DFT results

Compound & Case & Functional & Ta–O(oxido) bond length [Å] & Shortest Ta–OH bond length [Å] & Longest Ta–OH bond [Å] & Shortest Ta–O(aqua) bond length [Å] & d$_{max}$(Ta–OH2) [Å] \\
\hline
aqueous [TaO(OH)$_3$(H$_2$O)$_2$] complex & distorted octahedral, S = 0 & B3LYP-D4/C-PCM with no outer waters & 1.771 & 1.960 & 1.981 & 2.268 & 2.445 \\